Simulation summary

DFT (LDA) predicts that Ba2SrNb3O9 [P-3m1, No. 164] (remark: doubtful: it includes the strain energy of another functional's geometry) has an enthalpy of mixing ΔH_mix from the Pm-3m end members SrNbO3 and BaNbO3 of 1.895 meV/atom.
In the lab, MoO2Cl2 (phase not stated) shows a formation enthalpy of -717.1 kJ/mol, or -1.486 eV/atom (298 K). DFT (LDA) predicts that MoO2Cl2 [Pmc21] (remark: doubtful: it includes the strain energy of another functional's geometry) has a heat of formation of -1.74 eV/atom.
DFT-PBE gives the (11-20) surface of CuPt-ordered Ga2PAs [R3m] (7.8 Å film) an E_surf of 0.62 J m-2.
DFT-PBE predicts that a substitutional Hg impurity at the In site (Hg_{In}) in indium(I) bromide [Cmcm, No. 63] (sublattice concentration 1/12) (remark: doubtful) has a substitutional energy of 0.94 eV.
r²SCAN+D3(BJ) gives a substitutional Ag impurity at the Hg site (Ag_{Hg}) (site 1 of 4) in Hg4Se3Te [P3m1, No. 156] (sublattice concentration 1/16) (remark: doubtful: the moment doesn't fit the electron count, so bands are partly filled on this k-mesh) a net μ_spin per cell of 0.667 Bohr magnetons and a maximum local spin moment of 0.084 Bohr magnetons.
SevenNet-0+D3(BJ) (machine-learned potential) predicts that InGaSSe [R3m] has a heat of formation of -0.56 eV/atom.
GLLB-SC gives the (10-11) surface of SrCd2As2 [P-3m1] (3.4 Å film) a calculated bandgap energy of 1.91 eV.
DFT (LDA) gives an AgInSSe(11-20) slab [R3m, No. 160] (d_slab = 3.8 Å) a calculated bandgap energy of 2.67 eV.